Task: estimate the GGA-PBEsol result for AlB2-type TaB2 in P6/mmm (+2.4% biaxial strain in the (10-10) plane, other dimensions held).
Answer: calculated E_g 0.0 eV
As measured, unstrained TaB2 (P6/mmm) has a band gap of 0 eV (metallic, no gap).

Q: What does vdW-DF-cx give for LiZrIrPb in F-43m (remark: without LO-TO splitting)?
A: The ω_max(Γ) is 380 cm-1.

Task: estimate the r²SCAN+rVV10 result for SnP in C2/m.
Answer: lowest zone-center optical phonon frequency (negative if imaginary) 54.51 cm-1

Task: estimate the r²SCAN result for B2 CoAl in Pm-3m (remark: without LO-TO splitting).
Answer: ω_max(Γ) 348 cm-1

Q: What does PET-OMat-S (machine-learned potential) give for Sc2ZrTiCu8 in I4/mmm?
A: The lowest zone-center optical phonon frequency (negative if imaginary) is 44.81 cm-1.

Q: What does PET-OMAD-S+D3(BJ) (machine-learned potential) give for LuScTe2BrCl in Pmm2 ((001) in-plane biaxial strain of +1.5%) (remark: without LO-TO splitting)?
A: The ω_max(Γ) is 276 cm-1.

Q: What does r²SCAN give for ordered NaBr0.25Cl0.75 in Amm2?
A: The max. Γ phonon freq. (computed cell) is 216.7 cm-1.

Q: What does MACE-MPA-0 (machine-learned potential) give for Mg2CoO3 in P-3m1?
A: The average volume per atom is 10 Å^3/atom.

Task: estimate the MS1 result for Sr2AgCuAs2 in P-6m2.
Answer: average volume per atom 24 Å^3/atom

Task: estimate the MACE-MPA-0 (machine-learned potential) result for KRb3Pd2H4 in Amm2 ([010] axis strained uniaxially by -1.6%).
Answer: average volume per atom 23 Å^3/atom

Task: estimate the DFT-LDA result for LaYSe2 in P4/mmm.
Answer: density of states within about 0.4 eV of the Fermi energy 0.505 states/eV per atom and excess enthalpy over a mechanical mixture of Fm-3m LaSe and Fm-3m YSe 42.82 meV per atom

Task: estimate the optB88-vdW result for CaLaAg2As2 in P-3m1.
Answer: density of states within about 0.2 eV of the Fermi energy 0.407 states/eV per atom